compound  space group  case  method  result
LaBiCu₂O₂S₂  P4mm  -  r²SCAN  highest phonon frequency 532 cm-1; highest longitudinal phonon frequency at gamma 532 cm-1; mean phonon frequency 199 cm-1; Debye temperature of the mean phonon frequency 382 K; widest phonon gap 0 cm-1; zero point energy 37.0 meV/atom
NaZnP  P4/nmm  CB electrons  r2SCAN with spin–orbit coupling  Seebeck coefficient at 900 K (doping 1e+18 per cm³) -547 μV/K; Seebeck coefficient at 900 K (doping 1e+19 per cm³) -354 μV/K; Seebeck coefficient at 900 K (doping 1e+20 per cm³) -167 μV/K